RhLa6O12 [R-3], at 600 K by r2SCAN => frequency below which heat is carried in 100 nm grains (50%) 55 cm-1, frequency below which heat is carried in 100 nm grains (90%) 154 cm-1
Ba2ZnScB3O9 [P-1], at 600 K by r2SCAN => frequency below which heat is carried in 100 nm grains (50%) 47 cm-1, frequency below which heat is carried in 100 nm grains (90%) 216 cm-1
PdNi2O4 [Cmmm], at 600 K by r2SCAN+U => frequency below which heat is carried in 100 nm grains (50%) 123 cm-1, frequency below which heat is carried in 100 nm grains (90%) 413 cm-1
CrSc3Mg2S8 [R-3m], at 600 K by r2SCAN => frequency below which heat is carried in 100 nm grains (50%) 71 cm-1, frequency below which heat is carried in 100 nm grains (90%) 195 cm-1
RbAs [P212121], at 300 K by r2SCAN+rVV10 => frequency below which heat is carried in 100 nm grains (50%) 31 cm-1, frequency below which heat is carried in 100 nm grains (90%) 87 cm-1
Ga2Ag2SeS3 [C2], at 300 K by r2SCAN => frequency below which heat is carried in 100 nm grains (50%) 39 cm-1, frequency below which heat is carried in 100 nm grains (90%) 129 cm-1
Cd2MgTe3 [Cc], at 300 K by r2SCAN+rVV10 => frequency below which heat is carried in 100 nm grains (50%) 28 cm-1, frequency below which heat is carried in 100 nm grains (90%) 78 cm-1
BaSe3 [Pc], at 300 K by r2SCAN+rVV10 => frequency below which heat is carried in 100 nm grains (50%) 26 cm-1, frequency below which heat is carried in 100 nm grains (90%) 88 cm-1
Mg2BaF6 [P4/mmm], at 300 K by r2SCAN => frequency below which heat is carried in 100 nm grains (50%) 90 cm-1, frequency below which heat is carried in 100 nm grains (90%) 329 cm-1
TbCuB5O10 [Ibam], at 300 K by r2SCAN => frequency below which heat is carried in 100 nm grains (50%) 101 cm-1, frequency below which heat is carried in 100 nm grains (90%) 487 cm-1
BiGd6O12 [R-3], at 300 K by r2SCAN => frequency below which heat is carried in 100 nm grains (50%) 69 cm-1, frequency below which heat is carried in 100 nm grains (90%) 159 cm-1
Ag2InAlSe4 [I-4], at 300 K by r2SCAN+rVV10 => frequency below which heat is carried in 100 nm grains (50%) 35 cm-1, frequency below which heat is carried in 100 nm grains (90%) 92 cm-1
CrPdO4 [Cmmm], at 600 K by r2SCAN => frequency below which heat is carried in 100 nm grains (50%) 156 cm-1, frequency below which heat is carried in 100 nm grains (90%) 319 cm-1
Cr4AlCuSe8 [F-43m], at 600 K by r2SCAN => frequency below which heat is carried in 100 nm grains (50%) 56 cm-1, frequency below which heat is carried in 100 nm grains (90%) 118 cm-1
Ba3YIrO6 [R-3c], at 600 K by r2SCAN => frequency below which heat is carried in 100 nm grains (50%) 68 cm-1, frequency below which heat is carried in 100 nm grains (90%) 212 cm-1
Zn2LaPN4 [I-42m], at 600 K by r2SCAN => frequency below which heat is carried in 100 nm grains (50%) 80 cm-1, frequency below which heat is carried in 100 nm grains (90%) 287 cm-1